Simulation summary

1. VRu2Ir (P1), (01-1) surface, ending in VRu over 2 Ru: DFT (r2SCAN) work function φ 4.91 eV
2. SbSe2 (C2/m), (010) face, outermost layer SbSe2, subsurface SbSe2: r²SCAN+rVV10 tensile surface stress τ averaged over in-plane directions 0.0 N/m
3. CdTlSb (Pnma), (100) surface, ending in Tl over Cd: r²SCAN+rVV10 surface energy 0.45 J/m^2
4. CaAgP (P-62m), Cr on Ca's site, in the growth that favours it most: r²SCAN with HSE06 band edges E_form at the VBM (q = +1) 2.17 eV, E_form at the VBM (q = 0) 1.71 eV, E_form at the VBM (q = -1) 1.82 eV
5. LiNbO3-type ZnTiO3 (R3c), antisite Zn on the Ti sublattice, in the growth that favours it most: r²SCAN with HSE06 band edges defect formation energy at mid-gap 0.57 eV
6. orthorhombic perovskite LaGaO3, antisite La on the Ga sublattice: hybrid DFT (HSE06) (0/+) CTL above the VBM 0.61 eV, (0/+) CTL below the CBM 4.81 eV
7. tetragonal scheelite BiVO4, (101) face, outermost layer Bi, subsurface O, from the bulk band edges: DFT (r2SCAN) electron affinity 3.67 eV
8. YAgMgF6 (P4_2nm), antisite Y on the Mg sublattice: r²SCAN with HSE06 band edges 300 K emission peak width (FWHM) for capture of a VBM hole by the -1 charge state 0.67 eV
9. wurtzite AlN, Ge–Ti defect pair (Ge_Al–Ti_Al): hybrid DFT (HSE06) metastable (0/+) CTL above the VBM 4.42 eV, metastable (0/+) CTL below the CBM 1.18 eV, metastable (−/0) CTL above the VBM 4.41 eV, metastable (−/0) CTL below the CBM 1.19 eV
10. xenotime YPO4 (I4_1/amd), O self-interstitial: r²SCAN with HSE06 band edges number of unpaired spins in charge state +1 1, number of unpaired spins in charge state 0 0.00, number of unpaired spins in charge state -1 1, number of unpaired spins in charge state -2 0.00
11. Ca3Ga2N4 (C2/c), Tb on Ca's site, site 4e at 0 0.1 0.25: hybrid DFT (HSE06) (remark: 4f levels left out) (−/+) CTL above the VBM 2.94 eV, (−/+) CTL below the CBM 0.24 eV
12. Ba2RhGa (R3m): r²SCAN+rVV10 E_exf per unit area 35.8 meV/Å², exfoliation energy E_exf 149 meV per atom, Fermi-level DOS of the isolated layer 1.01 per eV per atom, monolayer work function 2.67 eV, vertical distance between the top and bottom atoms of a layer 4.20 Å